First-principles data

Formula & Space group & Method & Result \\
\hline
hexagonal HfFeSn & P$\bar{6}$2m & r2SCAN & states at the Fermi level per eV per atom of its element (Hf 5d) 0.28; states at the Fermi level per eV per atom of its element (Fe 3d) 0.56; states at the Fermi level per eV per atom of its element (Sn 5s) 0.008; states at the Fermi level per eV per atom of its element (Sn 5p) 0.11 \\
NbAu & Cmme & r2SCAN & states at the Fermi level per eV per atom of its element (Nb 4d) 0.79; states at the Fermi level per eV per atom of its element (Au 5d) 0.13 \\
orthorhombic Hf$_3$Ga$_5$ & Cmcm & r2SCAN & states at the Fermi level per eV per atom of its element (Hf 5d) 0.59; states at the Fermi level per eV per atom of its element (Ga 4s) 0.018; states at the Fermi level per eV per atom of its element (Ga 4p) 0.14 \\
Ba2Pt4AuGe3 & P-4m2 & r2SCAN & states at the Fermi level per eV per atom of its element (Ba 5d) 0.44; states at the Fermi level per eV per atom of its element (Pt 5d) 0.33; states at the Fermi level per eV per atom of its element (Au 5d) 0.13; states at the Fermi level per eV per atom of its element (Ge 4s) 0.055; states at the Fermi level per eV per atom of its element (Ge 4p) 0.59 \\
Sr2MnSbSe5 & Cmc21 & r2SCAN+rVV10 & states at the Fermi level per eV per atom of its element (Sr 4d) 0.055; states at the Fermi level per eV per atom of its element (Mn 3d) 0.40; states at the Fermi level per eV per atom of its element (Sb 5s) 0.23; states at the Fermi level per eV per atom of its element (Sb 5p) 0.065; states at the Fermi level per eV per atom of its element (Se 4p) 0.46 \\
monoclinic Ag$_2$AuZn$_8$ & C2/m & r2SCAN & states at the Fermi level per eV per atom of its element (Ag 4d) 0.036; states at the Fermi level per eV per atom of its element (Au 5d) 0.040; states at the Fermi level per eV per atom of its element (Zn 3d) 0.005 \\
Ti4Cr2Ge3C3 & C2/c & r2SCAN & states at the Fermi level per eV per atom of its element (Ti 3d) 1.12; states at the Fermi level per eV per atom of its element (Cr 3d) 1.29; states at the Fermi level per eV per atom of its element (Ge 4s) 0.027; states at the Fermi level per eV per atom of its element (Ge 4p) 0.21; states at the Fermi level per eV per atom of its element (C 2p) 0.081 \\
tetragonal CaRhPN & P4/nmm & r2SCAN & states at the Fermi level per eV per atom of its element (Ca 3d) 0.11; states at the Fermi level per eV per atom of its element (Rh 4d) 0.23; states at the Fermi level per eV per atom of its element (P 3p) 0.17; states at the Fermi level per eV per atom of its element (N 2p) 0.15 \\
orthorhombic Mn$_3$Ni$_5$ & Cmmm & r2SCAN & states at the Fermi level per eV per atom of its element (Mn 3d) 0.24; states at the Fermi level per eV per atom of its element (Ni 3d) 0.72 \\
monoclinic Ge$_5$SeS$_4$ & C2/m & r2SCAN & states at the Fermi level per eV per atom of its element (Ge 4s) 0.00; states at the Fermi level per eV per atom of its element (Ge 4p) 0.003; states at the Fermi level per eV per atom of its element (Se 4p) 0.00; states at the Fermi level per eV per atom of its element (S 3p) 0.00 \\
monoclinic La$_3$Ni$_4$In$_7$ & C2/m & r2SCAN & states at the Fermi level per eV per atom of its element (La 5d) 0.73; states at the Fermi level per eV per atom of its element (La 4f) 0.081; states at the Fermi level per eV per atom of its element (Ni 3d) 0.45; states at the Fermi level per eV per atom of its element (In 5s) 0.050; states at the Fermi level per eV per atom of its element (In 5p) 0.40 \\
NiIrB & F-43m & r2SCAN & states at the Fermi level per eV per atom of its element (Ni 3d) 0.52; states at the Fermi level per eV per atom of its element (Ir 5d) 0.80; states at the Fermi level per eV per atom of its element (B 2p) 0.13 \\